Computed values

Q: What does MS2 give for MgYAuPb [F-43m] (-1% biaxial strain in the (001) plane)?
A: The V/N is 22.7 A^3/atom.

Q: What does LDA give for calcium difluoride [Pnma]?
A: The calculated bandgap energy is 7.12 eV.
Measurements on CaF2 (Fm-3m) find a band gap of 12.5 eV.

Q: What does WC give for LaScAl₂O₆ [R32]?
A: The V/N is 10.3 A^3/atom.

Task: estimate the PBE result for Mg3Cd2O5 [Immm] (on the lattice of Mg3Zn2O5).
Answer: G_VRH 105.5 GPa and Young's modulus (Voigt–Reuss–Hill average) 276.0 GPa

Q: What does PET-OMat-S (machine-learned potential) give for TiVC [P3m1]?
A: The wavenumber of the lowest-lying optical phonon at the Brillouin zone centre (negative if imaginary) is 233.7 cm^-1.

Q: What does PBEsol give for theta-tantalum mononitride (uniaxial strain ε = +2.4% along [11̄00])?
A: The density of electronic states g(E) within roughly 0.2 eV on either side of the Fermi level is 0.030 states/eV per atom, the E_strain is 10.85 meV per atom and the uniaxial tensile stress (negative in compression) is 13.64 GPa.

Q: What does PBE+D3(BJ) give for SnSeTe [Pm]?
A: The V/N is 27.8 A^3/atom.

Task: estimate the PBEsol result for BiSb₃Se₂Te₄ [Cm].
Answer: V/N 30.5 A^3/atom

Q: What does PET-OMAD-S (machine-learned potential) give for BaPtP [P2₁3] (uniaxial strain ε = +3% along [111])?
A: The V/N is 23.2 A^3/atom.

Task: estimate the PBE+SOC result for AgY₂Zn₈In [Pmmm].
Answer: calculated bandgap energy 0.00 eV

Task: estimate the PBEsol result for ordered Sn₀.₄Si₀.₆ [Cm].
Answer: V/N 25.3 A^3/atom

Task: estimate the PBE result for BaPb₂Bi₂ [P3̄m1].
Answer: ΔHf -0.35 eV atom⁻¹